Calculated properties

| Crystal | Case | Theory | Remark | Q_Bader of C (ground state) [e] | Final-state partial charge on C from Bader analysis, including the charge of the core hole [e] | Extra electrons in the adsorbate's Bader volumes with the core hole relative to the ground state (overestimate of charge transfer) |
|---|---|---|---|---|---|---|
| hydroxylated (1̄11) face of monoclinic-phase HfO₂ bearing 2.3 terminal and 2.3 bridging OH groups per square nanometer | C atom (in C6H14O2Ti; bonded to H, O and 2 C; C-O 1.45 Å, C-C 1.52 Å) of the adsorbed product of the step O-H* + O-Ti(OiPr)3* → (O)2Ti(OiPr)2* + iPrOH (earlier: Ti(OiPr)4 binds at O-H and loses OiPr as iPrOH), at a coverage of 0.76/nm² | r2SCAN on r2SCAN+rVV10 geometries | the product may have lower forms | 0.49 | -0.59 | 0.18 |